DFT results

1. rhombohedral Cd₂BaLi₃P₃ (space group R3m): the Wannier-Mott model (on r2SCAN's masses and permittivity) effective Bohr radius of the Mott-Wannier exciton 61.0 Å, exciton binding energy Eb (Wannier–Mott model) 0.013 eV
2. orthorhombic CaNaSb (space group Pnma): the Wannier-Mott model (on r2SCAN's masses and permittivity) effective Bohr radius of the Mott-Wannier exciton 21.8 Å, exciton binding energy Eb (Wannier–Mott model) 0.039 eV
3. HgI2 (space group Cmc21): the Wannier-Mott model (on r2SCAN's masses and permittivity) effective Bohr radius of the Mott-Wannier exciton 7.2 Å, exciton binding energy Eb (Wannier–Mott model) 0.186 eV
4. tetragonal Sn₂GaI₅ (space group I4/mcm): the Wannier-Mott model (on r2SCAN's masses and permittivity) effective Bohr radius of the Mott-Wannier exciton 17.2 Å, exciton binding energy Eb (Wannier–Mott model) 0.052 eV